formula, space group, system, method, result
chalcopyrite CuGaTe2, -, under uniaxial strain of +3% in the [110] direction, HSE06 hybrid DFT, lowest optical phonon at the zone centre (negative if imaginary) 57.35 cm⁻¹
AcSCl, F-43m, -, r²SCAN+D4, lowest optical phonon at the zone centre (negative if imaginary) 155.6 cm⁻¹; mean electronic relative permittivity 4.348; long-wavelength refractive index (mean over directions) 2.085; birefringence (extraordinary less ordinary index) 0.000
ScZn2SbO6, R3, -, MACE-MPA-0 (machine-learned potential), lowest optical phonon at the zone centre (negative if imaginary) 83.96 cm⁻¹
Zn2SSe, P63mc, -, r2SCAN meta-GGA, lowest optical phonon at the zone centre (negative if imaginary) 45.93 cm⁻¹; mean lattice thermal conductivity at 300 K 15.73 W/(m K); lattice thermal conductivity across the c axis at 300 K 16.20 W/(m K); lattice thermal conductivity along the c axis at 300 K 14.79 W/(m K); mean lattice thermal conductivity at 300 K with a single isotope of each element 16.51 W/(m K)
ordered WGe0.5Si1.5, P4/mmm, -, PET-OMAD-S (machine-learned potential), lowest optical phonon at the zone centre (negative if imaginary) 124.9 cm⁻¹
Y2FeZnC, P4/mmm, under uniaxial strain of +3.6% in the [110] direction, DFT (PBEsol), lowest optical phonon at the zone centre (negative if imaginary) 32.59 cm⁻¹
BeAgVO4, I-4, -, r2SCAN meta-GGA, lowest optical phonon at the zone centre (negative if imaginary) 73.47 cm⁻¹; mean electronic relative permittivity 4.090; long-wavelength refractive index (mean over directions) 2.022; birefringence (extraordinary less ordinary index) -0.200
Hf4N, Pm-3m, -1.5% uniaxial strain along [001], HSE03, lowest optical phonon at the zone centre (negative if imaginary) 90.68 cm⁻¹